DFT results

V$_4$Rh$_4$Co (space group I4/mmm), copper dopant on a rhodium site, sublattice concentration 1/12 | r2SCAN | substitutional energy 1.03 eV
TaRu$_2$RhAl$_2$ (space group P4mm), neutral aluminum-site vacancy (next to 5 Al, 4 Rh, 4 Ru and 1 Ta), 48 atoms/cell | GAM | N(E) within ~0.4 eV of E$_F$ 0.640 states/eV per atom